Computed values

Sc₂CoGa (P4/mmm, tetragonal) by PBEsol => volumetric mass density 5.513 g/cm³, average nearest-neighbour interatomic distance 2.735 Å, mean separation ⟨d⟩ between gallium and its 12 closest neighbors 2.965 Å
Bi2O3 (P-421c) by r²SCAN => minimum optical phonon frequency ω_min at the Γ point (imaginary modes negative) 29.76 cm-1, mean electronic dielectric constant ε∞ 5.717, mean long-wavelength refractive index 2.391, extraordinary minus ordinary refractive index 0.028 [experimental value: Bi2O3 (α, P21/c): refractive index = 2.43 (at 589 nm)]
HfTi₅Mo₂Ga₄ (C2/m, monoclinic) by optB88-vdW => average DOS within approximately ±0.4 eV of the Fermi level 0.624 states/eV per atom
Ba5SrSSe3Te2 (Cm) by PBEsol => harmonic mean of the directional hole effective masses 0.439 m0, G_Hill 21.88 GPa, E_Hill 55.13 GPa, highest zone-center phonon frequency of the computed cell 166.8 cm-1, E_mix (ref. Ba₆SSe₃Te₂ and Sr₆SSe₃Te₂, both C2/m) 2.414 meV per atom, ν_VRH 0.260